Simulation summary

| compound | case | functional | remark | stable charge with the Fermi level at the VBM of Ge [e] | stable charge with the Fermi level at the CBM of Ge [e] |
|---|---|---|---|---|---|
| an O vacancy with added 2 H near the interface of HfO2 on Ge(001) | 0.4 Å into the amorphous HfO2 from interface 1, the upper (001) face of Ge against HfO2 | HSE06 | one site in one model; shallow levels aren't counted; the passivant doesn't stay bonded at the defect; includes a wider rearrangement of the stack | 2 | 0.00 |